Computed values

Calculations on isolated Co_ad on pseudomorphic Co_2ML/Cu(111) with transition-state theory on PBEsol (remark: not checked against measurements; the added element's arrangement is assumed) yield a rate per path of hopping in the easiest direction (25 °C) of 5.2e+09 s⁻¹, a rate per path of hopping in the easiest direction (100 °C) of 1.9e+10 s⁻¹ and a rate per path of hopping in the easiest direction (250 °C) of 8e+10 s⁻¹.

With transition-state theory on r2SCAN+rVV10, we obtain for a single Mo adatom on Ru(0001) with Cu in a quarter of its top layer (remark: not checked against measurements; the program warned about an electronic state; the slab's magnetism may be an artefact; the added element's arrangement is assumed) a rate per path of hopping in the easiest direction (25 °C) of 1e-10 s⁻¹, a rate per path of hopping in the easiest direction (100 °C) of 3.4e-06 s⁻¹, a rate per path of hopping in the easiest direction (250 °C) of 0.48 s⁻¹ and a rate per path of hopping in the easiest direction (400 °C) of 350 s⁻¹.